First-principles data

With r2SCAN with HSE06 band edges, we obtain for a N atom occupying an O lattice site in cubic CaIn2O4 (calcium indate) in Fd-3m an acceptor level (-/0) above Ev of 2.19 eV and an acceptor level (-/0) below Ec of 1.37 eV.
With r2SCAN with HSE06 band edges, we obtain for a Br atom occupying a Se lattice site in monoclinic RuAsSe in P2_1 (Wyck. 2a, frac. coords. 0.35 0.88 0.88) (remark: further charges may be stable) a donor level (0/+) above Ev of 1.43 eV and a donor level (0/+) below Ec of 0.26 eV.
Calculations on a vacant O site in hexagonal Sr3SbBO3 in P6_3/mmc with r2SCAN with HSE06 band edges yield a double donor level (+/2+) above Ev of 0.39 eV, a double donor level (+/2+) below Ec of 2.53 eV, a donor level (0/+) above Ev of 0.97 eV and a donor level (0/+) below Ec of 1.96 eV.
Calculations on Na on the Ta site in rhombohedral Na2Ta4O11 in R-3c (site 6b, x/a = 0, y/b = 0, z/c = 0) with HSE06 yield an acceptor level (-/0) above Ev of 1.72 eV, an acceptor level (-/0) below Ec of 3.30 eV, a transition level (4-/-) above Ev of 1.83 eV and a transition level (4-/-) below Ec of 3.18 eV.
With DD-RSH-CAM, we obtain for a N atom occupying an O lattice site in tetragonal CaZrV2O8 in I-4m2 (8i site at (0.2, 0, 0.66)) (remark: further charges may be stable) an acceptor level (-/0) above Ev of 2.91 eV and an acceptor level (-/0) below Ec of 2.44 eV.
Calculations on a Nd atom occupying a Mg lattice site in hexagonal MgNH (magnesium imide) in P6/m (Wyckoff 6j, x = 0.07, y = 0.43, z = 0) with r2SCAN with HSE06 band edges (remark: 4f levels left out) yield a donor level (0/+) above Ev of 3.39 eV and a donor level (0/+) below Ec of 0.12 eV.
Calculations on a F atom occupying a Te lattice site in tetragonal Ga2TeSe2 in I4_1md with HSE06 yield a donor level (0/+) above Ev of 1.23 eV, a donor level (0/+) below Ec of 1.29 eV, an acceptor level (-/0) above Ev of 1.34 eV and an acceptor level (-/0) below Ec of 1.18 eV.
With HSE06, we obtain for a Si atom occupying a Ga lattice site in rhombohedral ZnGaAsS in R3m a donor level (0/+) above Ev of 1.90 eV and a donor level (0/+) below Ec of 0.02 eV.
With r2SCAN+rVV10 with HSE06 band edges, we obtain for a F atom occupying a Se lattice site in tetragonal ordered Mg0.4Cd0.6Se in I-4m2 (Wyckoff position 4f (0, 0.5, 0.65)) (remark: further charges may be stable) a transition level (-/+) above Ev of 1.85 eV and a transition level (-/+) below Ec of 0.40 eV.
With HSE06, we obtain for Hg vacancy in Mg4HgS5 in R3m (remark: further charges may be stable) a transition level (0/2+) above Ev of 0.42 eV, a transition level (0/2+) below Ec of 1.86 eV, a transition level (2-/0) above Ev of 1.14 eV and a transition level (2-/0) below Ec of 1.15 eV.
Calculations on P on the O site in rhombohedral YZnPO in R-3m with r2SCAN with HSE06 band edges yield an acceptor level (-/0) above Ev of 0.02 eV and an acceptor level (-/0) below Ec of 2.02 eV.
With r2SCAN, we obtain for a C interstitial in cubic diamond (carbon) a donor level (0/+) above Ev of 0.59 eV, an acceptor level (-/0) above Ev of 3.67 eV and a double acceptor level (2-/-) above Ev of 4.73 eV.